Computed values

## 4H-silicon carbide, complex formed by a titanium substitutional on silicon and the carbon self-interstitial (Ti<sub>Si</sub>–C<sub>i</sub>), 4H polytype, charge -2, Cs symmetry, local vibrational mode: the highest of 2, mainly a stretch of C-C
DFT (r2SCAN) results
harmonic isotope shift ν(¹³C) − ν(¹²C) for substitution of the defect C atom: -23.3 cm-1
harmonic isotope shift ν(¹³C) − ν(¹²C) for one C neighbor 1.46 Å from the defect's C: -24.2 cm-1

## α-cristobalite SiO<sub>2</sub>(101) with 4.9 single Si-OH groups per nm², reaction O-GaMe2* + H2O → O-GaMe(OH)* + CH4 (co-reactant's ligand exchange; following O-H* + GaMe3 → O-GaMe2* + CH4; the grafted Ga is bonded to one O and one OH of the surface), surface cell area 1.63 nm²
r2SCAN+rVV10 results
remark: not checked against measurements
E<sub>ads</sub> before reaction (negative = bound): -0.89 eV
overall reaction energy, from separated reactants to separated products: -0.59 eV
reaction energy ΔE, separated reactants → separated products, at the most favorable site found: -1.16 eV
E(adsorbed products) − E(separated reactants), before desorption: -0.78 eV
energy needed to release the adsorbed product into the gas phase: 0.19 eV

## bare RuAl (110) substrate, O atom (bonded to Mo) of intact adsorbed MoO2Cl2, coverage = 1.00/nm2
RPBE ΔSCF on r2SCAN+rVV10 geometries results
remark: its lab check passed, but had no case like this; partly dissociated, with a bond stretched by over 18%; at best metastable, as a reacted form is lower
oxygen 1s electron binding energy below the Fermi level after calibration against a single experimental peak: 530.03 eV

## a-InZnO (In:Zn = 2:1), O atom (bonded to 1 In and 3 Zn at 1.91 to 2.22 Å), no defects, quench #1
r2SCAN with semicore states results
remark: such values missed their lab check; a learned potential made the glass
NQCC C_Q for ¹⁷O: 2.88 MHz

## amorphous Ga-Zn oxide (Ga:Zn = 1:2), O atom (bonded to 1 Ga and 3 Zn; 3.55 Å from the defect) at interstitial H (charge -1; as a hydroxyl; nearest metals Ga at 2.3 Å, Ga at 2.5 Å, Ga at 2.6 Å, Zn at 3.1 Å and Zn at 3.1 Å)
LAK on r2SCAN geometries results
remark: such values missed their lab check; a learned potential made the glass; metals trap two of the electrons, and in HSE06 such forms are almost never as stable as charge +1
NQCC C_Q for ¹⁷O: -2.86 MHz

## clean (-111) facet of m-HfO<sub>2</sub>, ligand transfer O* + MoF6 → O-MoF5* + F*, which hands F to a top Hf atom (originally bonded to 6 O), surface unit cell of 1.31 nm²
HSE06-D3(BJ)//r2SCAN+rVV10 results
remark: not checked against measurements; a higher saddle may lie on the way
activation barrier relative to the adsorbed state: 0.19 eV
E<sub>TS</sub> relative to the separated reactants: -2.58 eV
energy barrier for the back reaction: 0.47 eV

## amorphous Al<sub>2</sub>O<sub>3</sub> surface bearing 7.2 OH groups per nm², reaction [C4H12NSi]* + Mo(C6H6)2 → [C4H12NSi]Mo(C6H6)* + C6H6 at a full inhibitor layer of bis(dimethylamino)dimethylsilane (bound by SiMe2(NMe2)2 + H* → SiC4H12N* + C2H7N; 1.8 per nm²), 1.11 nm² surface unit cell
r2SCAN+rVV10 results
remark: not checked against measurements; a structure isn't fully relaxed; one patch of a glass that a learned potential made; the slab has a lower form
energy of the separated products relative to the separated reactants: 1.71 eV

## copper dialuminide (CuAl<sub>2</sub>) (I4/mcm), one N atom captured by the Al monovacancy
r2SCAN+rVV10 on rescaled r2SCAN geometries results
remark: not checked against measurements
log10 of the vacancy-to-host-atom ratio at which half of the nitrogen is trapped at 100 °C: -4.1
log10 of the vacancy-to-host-atom ratio at which half of the nitrogen is trapped at 400 °C: -2.6
log10 of the vacancy-to-host-atom ratio at which half of the nitrogen is trapped at 800 °C: -1.9